DFT results

[MACE-MPA-0+D3(BJ) (machine-learned potential)] ordered Mg0.2Cd0.2Zn0.6Te (No. 160): lowest optical phonon at the zone centre (negative if imaginary) = 22.02 cm⁻¹
[PET-MAD-S 1.6 (machine-learned potential)] SnGe7Si2 (R3m): lowest optical phonon at the zone centre (negative if imaginary) = 39.93 cm⁻¹